DFT results

PtPdNi2Ge4 (space group #6) by SevenNet-l3i5 (machine-learned potential) (remark: without LO-TO splitting) -> top zone-centre optical mode 238 cm⁻¹